Calculated properties

crystal	system	method	remark	result
the aqueous equilibrium [Co(H2O)6]²⁺ + C2H6O2 ⇌ [Co(C2H6O2)(H2O)4]²⁺ + 2 H2O	ligand, in any protonation state: ethylene glycol	LC-ωPBE-D3(BJ)/SMD//B3LYP-D4 with no outer waters	the same calculation in ωB97M-V/SMD missed its lab check; the method's mean absolute error on like measurements is 8.8 log units	base-10 logarithm of the binding constant K at 25 °C 1.3
[Mn(NH$_3$)$_5$(H$_2$O)]^2+ + NH$_3$ <=> [Mn(NH$_3$)$_6$]^2+ + H$_2$O (aqueous)	-	r2SCAN-D4/SMD//B3LYP-D4 with 12 explicit outer waters	the same calculation in ωB97M-V/SMD missed its lab check; the method's mean absolute error on like measurements is 1.9 log units	base-10 logarithm of the binding constant K at 25 °C 1.9
the aqueous equilibrium [Ag(H2O)4]⁺ + NO3⁻ ⇌ [Ag(NO3)(H2O)3] + H2O	ligand, in any protonation state: nitrate	r2SCAN-D4/SMD//B3LYP-D4 with 12 explicit outer waters	the same calculation in ωB97M-V/SMD missed its lab check; the method's mean absolute error on like measurements is 1.9 log units	base-10 logarithm of the binding constant K at 25 °C -0.6
aqueous-phase ligand substitution [FeCl$_2$(H$_2$O)$_4$] + Cl⁻ → [FeCl$_3$(H$_2$O)$_2$]⁻ + 2 H$_2$O	-	LC-ωPBE-D3(BJ)/SMD//B3LYP-D4 with no outer waters	the same calculation in ωB97M-V/SMD missed its lab check; the method's mean absolute error on like measurements is 8.8 log units	base-10 logarithm of the binding constant K at 25 °C 8.7
complexation equilibrium [Co(H$_2$O)$_6$]²⁺ + CH$_3$S⁻ ⇌ [Co(CH$_3$S)(H$_2$O)$_5$]⁺ + H$_2$O in water	ligand, in any protonation state: methanethiolate	r2SCAN-D4/SMD//B3LYP-D4 with no outer waters	the same calculation in ωB97M-V/SMD missed its lab check; the method's mean absolute error on like measurements is 8.8 log units	base-10 logarithm of the binding constant K at 25 °C 16.7
complexation equilibrium [Y(HO$_2$)(H$_2$O)$_6$]²⁺ + HO$_2$⁻ ⇌ [Y(HO$_2$)$_2$(H$_2$O)$_5$]⁺ + H$_2$O in water	ligand, in any protonation state: peroxide	ωB97M-V/SMD//B3LYP-D4 with no outer waters	this method missed its lab check; the method's mean absolute error on like measurements is 8.1 log units	base-10 logarithm of the binding constant K at 25 °C 9.6; ΔG° of reaction at 25 °C -54.9 kJ/mol
the aqueous equilibrium [Ba(H2O)9]²⁺ + C2O4²⁻ ⇌ [Ba(C2O4)(H2O)8] + H2O	ligand, in any protonation state: oxalate	LC-ωPBE-D3(BJ)/SMD//B3LYP-D4 with no outer waters	the same calculation in ωB97M-V/SMD missed its lab check; the method's mean absolute error on like measurements is 8.8 log units	base-10 logarithm of the binding constant K at 25 °C 3.0
[Ru(H$_2$O)$_6$]³⁺(aq) + Br⁻(aq) ⇌ [RuBr(H$_2$O)$_5$]²⁺(aq) + H$_2$O	-	r2SCAN-D4/SMD//B3LYP-D4 with 12 explicit outer waters	the same calculation in ωB97M-V/SMD missed its lab check; the method's mean absolute error on like measurements is 1.9 log units	base-10 logarithm of the binding constant K at 25 °C 1.3
complex-formation equilibrium Ag(H$_2$O)$_4$⁺ + C$_3$H$_2$O$_4$²⁻ = Ag(C$_3$H$_2$O$_4$)(H$_2$O)⁻ + 3 H$_2$O in aqueous medium	ligand, in any protonation state: malonate	PBE0-D3(BJ)/SMD//B3LYP-D4 with 12 explicit outer waters	the same calculation in ωB97M-V/SMD missed its lab check; the method's mean absolute error on like measurements is 2.2 log units	base-10 logarithm of the binding constant K at 25 °C 2.1
[Ba(H$_2$O)$_9$]²⁺ + C$_2$H$_6$O$_7$P$_2$²⁻ = [Ba(C$_2$H$_6$O$_7$P$_2$)(H$_2$O)$_6$] + 3 H$_2$O (aqueous)	ligand, in any protonation state: 1-hydroxyethane-1,1-diphosphonate	r2SCAN-D4/SMD//B3LYP-D4 with 12 explicit outer waters	the same calculation in ωB97M-V/SMD missed its lab check; the method's mean absolute error on like measurements is 1.9 log units	base-10 logarithm of the binding constant K at 25 °C 0.0
[Hg(H$_2$O)$_6$]²⁺ + C$_2$O$_4$²⁻ = [Hg(C$_2$O$_4$)(H$_2$O)$_3$] + 3 H$_2$O (aqueous)	ligand, in any protonation state: oxalate	PBE0-D3(BJ)/SMD//B3LYP-D4 with no outer waters	the same calculation in ωB97M-V/SMD missed its lab check; the method's mean absolute error on like measurements is 8.8 log units	base-10 logarithm of the binding constant K at 25 °C 15.0
[Ru(H$_2$O)$_6$]³⁺(aq) + C$_2$H$_6$O$_2$(aq) ⇌ [Ru(C$_2$H$_6$O$_2$)(H$_2$O)$_4$]³⁺(aq) + 2 H$_2$O	ligand, in any protonation state: ethylene glycol	ωB97M-V/SMD//B3LYP-D4 with no outer waters	this method missed its lab check; the method's mean absolute error on like measurements is 8.1 log units	base-10 logarithm of the binding constant K at 25 °C 2.1; ΔG° of reaction at 25 °C -11.8 kJ/mol
ligand substitution [Al(H$_2$O)$_6$]³⁺ + C$_3$H$_6$NO$_3$⁻ → [Al(C$_3$H$_6$NO$_3$)(H$_2$O)$_4$]²⁺ + 2 H$_2$O in water	ligand, in any protonation state: L-serinate	ωB97M-V/SMD//B3LYP-D4 with no outer waters	this method missed its lab check; the method's mean absolute error on like measurements is 8.1 log units	base-10 logarithm of the binding constant K at 25 °C 19.5; ΔG° of reaction at 25 °C -111.3 kJ/mol
aqueous equilibrium [La(H2O)9]³⁺ + C6H5O7³⁻ ⇌ [La(C6H5O7)(H2O)6] + 3 H2O	ligand, in any protonation state: citrate	LC-ωPBE-D3(BJ)/SMD//B3LYP-D4 with no outer waters	the same calculation in ωB97M-V/SMD missed its lab check; the method's mean absolute error on like measurements is 8.8 log units	base-10 logarithm of the binding constant K at 25 °C 16.3
complex formation step CH$_4$N$_2$O + [Ru(H$_2$O)$_6$]³⁺ ⇌ [Ru(CH$_4$N$_2$O)(H$_2$O)$_5$]³⁺ + H$_2$O in aqueous medium	ligand, in any protonation state: urea	r2SCAN-D4/SMD//B3LYP-D4 with no outer waters	the same calculation in ωB97M-V/SMD missed its lab check; the method's mean absolute error on like measurements is 8.8 log units	base-10 logarithm of the binding constant K at 25 °C 4.6
aqueous equilibrium [CeF4(H2O)4]⁻ + F⁻ ⇌ [CeF5(H2O)]²⁻ + 3 H2O	-	r2SCAN-D4/SMD//B3LYP-D4 with 12 explicit outer waters	the same calculation in ωB97M-V/SMD missed its lab check; the method's mean absolute error on like measurements is 1.9 log units; Ce's f orbital was held fixed, which can move it by several kJ/mol	base-10 logarithm of the binding constant K at 25 °C -2.6
the aqueous equilibrium [CuF2(H2O)4] + F⁻ ⇌ [CuF3(H2O)3]⁻ + H2O	-	ωB97M-V/SMD//B3LYP-D4 with 12 explicit outer waters	this method missed its lab check; the method's mean absolute error on like measurements is 1.8 log units; a structure keeps a stray imaginary mode	base-10 logarithm of the binding constant K at 25 °C -1.0; ΔG° of reaction at 25 °C 5.7 kJ/mol
the aqueous equilibrium [Cr(HO2)2(H2O)4]⁺ + HO2⁻ ⇌ [Cr(HO2)3(H2O)3] + H2O	ligand, in any protonation state: peroxide	r2SCAN-D4/SMD//B3LYP-D4 with 12 explicit outer waters	the same calculation in ωB97M-V/SMD missed its lab check; the method's mean absolute error on like measurements is 1.9 log units	base-10 logarithm of the binding constant K at 25 °C 3.9
the aqueous equilibrium [Co(NH3)(H2O)5]²⁺ + NH3 ⇌ [Co(NH3)2(H2O)4]²⁺ + H2O	-	r2SCAN-D4/SMD//B3LYP-D4 with no outer waters	the same calculation in ωB97M-V/SMD missed its lab check; the method's mean absolute error on like measurements is 8.8 log units	base-10 logarithm of the binding constant K at 25 °C 4.1
aqueous equilibrium [Ba(H2O)9]²⁺ + C2H4O7P2⁴⁻ ⇌ [Ba(C2H4O7P2)(H2O)6]²⁻ + 3 H2O	ligand, in any protonation state: 1-hydroxyethane-1,1-diphosphonate	ωB97M-V/C-PCM//B3LYP-D4 with no outer waters	the same calculation in ωB97M-V/SMD missed its lab check	base-10 logarithm of the binding constant K at 25 °C 25.8
complexation reaction [MoCl$_4$(H$_2$O)$_2$] + Cl⁻ ⇌ [MoCl$_5$(H$_2$O)]⁻ + H$_2$O in aqueous solution	-	r2SCAN-D4/SMD//B3LYP-D4 with 12 explicit outer waters	the same calculation in ωB97M-V/SMD missed its lab check; the method's mean absolute error on like measurements is 1.9 log units	base-10 logarithm of the binding constant K at 25 °C -4.2
inner-sphere complex formation in water ([Ru(H2O)6]³⁺ + F⁻ ⇌ [RuF(H2O)5]²⁺ + H2O)	-	r2SCAN-D4/SMD//B3LYP-D4 with no outer waters	the same calculation in ωB97M-V/SMD missed its lab check; the method's mean absolute error on like measurements is 8.8 log units	base-10 logarithm of the binding constant K at 25 °C 23.4
aqueous equilibrium [Ti(H2O)7]⁴⁺ + Cl⁻ ⇌ [TiCl(H2O)5]³⁺ + 2 H2O	-	PBE0-D3(BJ)/SMD//B3LYP-D4 with no outer waters	the same calculation in ωB97M-V/SMD missed its lab check; the method's mean absolute error on like measurements is 8.8 log units	base-10 logarithm of the binding constant K at 25 °C 18.5
reaction of [Au(H$_2$O)$_4$]³⁺ with C$_3$H$_3$N$_2$⁻ in water to give [Au(C$_3$H$_4$N$_2$)(OH)(H$_2$O)$_2$]²⁺ and H$_2$O	ligand, in any protonation state: imidazole	r2SCAN-D4/SMD//B3LYP-D4 with 12 explicit outer waters	the same calculation in ωB97M-V/SMD missed its lab check; the method's mean absolute error on like measurements is 1.9 log units	base-10 logarithm of the binding constant K at 25 °C 29.1